Computed values

formula & system & functional & remark & result \\
\hline
AlN & substitutional Pb impurity at the Al site (PbAl), net charge -1 e & r2SCAN + T-matrix & not checked against measurements; the defect's scattering is probably a little low; a charged defect's resonance can depend on the cell's size & lowest resonant phonon-scattering frequency (sharp or broad, from the scattering phase shifts) 2.2 THz \\
gallium zinc oxide (amorphous, 1 Ga per 2 Zn) & Ga atom (bonded to 4 O; 3.99 Å from the defect) at interstitial H (charge -1; as H on metal; nearest metals Zn at 1.6 Å, Zn at 1.7 Å, Ga at 2.7 Å, Zn at 3.0 Å and Ga at 3.5 Å) & HSE06 on r2SCAN geometries & such values missed their lab check; a learned potential made the glass; usually not the lowest form at this charge; includes a lasting rearrangement of the glass & quadrupole coupling C_Q of ⁷¹Ga 18.8 MHz \\